DFT results

With transition-state theory on r2SCAN+rVV10, we obtain for the reaction Ru(tmm)(CO)3 → Ru(tmm)(CO)2* + CO* (Ru(tmm)(CO)3 = tricarbonyl(trimethylenemethane)ruthenium) at a full inhibitor layer of butylsilane (bound by SiH3(nBu) → SiC4H11* + ½ H2; 5.6 per nm²) on clean TiN(100) (1.78 nm² cell, gas at 10 Pa) (remark: not checked against measurements; from a constrained structure, not a true saddle; with estimated vibrations) a log10 of the reaction probability per surface collision at 250 °C of -57.1.
Calculations on the reaction O-H* + Ru(acac)3 → O-Ru(acac)2* + Hacac (Ru(acac)3 = tris(acetylacetonato)ruthenium) at a full inhibitor layer of acetic acid (bound by AcOH + OH* → C2H3O2* + H2O; 3.4 per nm²), less one molecule per cell, on amorphous SiO2 with 4.1 OH per nm² (1.45 nm² cell, gas at 10 Pa) with transition-state theory on rev-vdW-DF2//r2SCAN+rVV10 (remark: not checked against measurements; from a constrained structure, not a true saddle; one patch of a glass that a learned potential made; the slab has a lower form; the top may be a constrained point on the way into the layer; with estimated vibrations) yield a log10 of the reaction probability per surface collision at 250 °C of -16.6.
With transition-state theory on rev-vdW-DF2//r2SCAN+rVV10, we obtain for the reaction TiBr4 → TiBr3* + Br* at a full inhibitor layer of aniline (bound by aniline → C6H6N* + ½ H2; 1.9 per nm²), less one molecule per cell, on bare Ru(0001) slab (1.57 nm² cell, gas at 10 Pa) (remark: not checked against measurements; from a constrained structure, not a true saddle; with estimated vibrations) a log10 of the reaction probability per surface collision at 400 °C of 0.0.